First-principles data

- P42/nmc-phase ZrO2 whose cation sites are 6.25% Y and whose O sites are 1.56% vacant, the vacancies compensating the dopant, clamped to the polar phase's (111) plane at +2% biaxial strain, in its own lowest orientation, one quasi-random Zr30Y2O63 cell: DFT (r2SCAN) (remark: not checked against measurements; the tetragonal cell is distorted, and is tetragonal only on average) pseudocubic lattice parameter, shortest axis 5.138 Å, pseudocubic lattice parameter bpc, with apc ≤ bpc ≤ cpc 5.153 Å, maximum pseudocubic lattice parameter 5.261 Å
- monoclinic (P21/c) Hf0.5Zr0.5O2 with Y on 6.25% of the cation sites, compensating vacancies on 1.56% of the O sites and uncompensated vacancies on 3.12% of the O sites, stress-free, one quasi-random Hf15Zr15Y2O61 cell: DFT (LDA) (remark: not checked against measurements; an electronic state is unsure) pseudocubic lattice parameter, shortest axis 5.093 Å, pseudocubic lattice parameter bpc, with apc ≤ bpc ≤ cpc 5.166 Å, maximum pseudocubic lattice parameter 5.238 Å
- P42/nmc tetragonal Hf0.5Zr0.5O2 containing 12.5% aluminum and 6.25% tungsten on the metal sites, stress-free, one quasi-random Hf13Zr13Al4W2O64 cell: DFT (PBEsol) (remark: not checked against measurements; the tetragonal cell is distorted, and is tetragonal only on average) pseudocubic lattice parameter, shortest axis 5.021 Å, pseudocubic lattice parameter bpc, with apc ≤ bpc ≤ cpc 5.033 Å, maximum pseudocubic lattice parameter 5.205 Å
- P42/nmc tetragonal ZrO2:(Nb,N), Nb on 6.25% of cation sites, N on 3.12% of anion sites, stress-free, one quasi-random Zr30Nb2O62N2 cell: r²SCAN+rVV10 (remark: not checked against measurements) pseudocubic lattice parameter, shortest axis 5.079 Å, pseudocubic lattice parameter bpc, with apc ≤ bpc ≤ cpc 5.081 Å, maximum pseudocubic lattice parameter 5.209 Å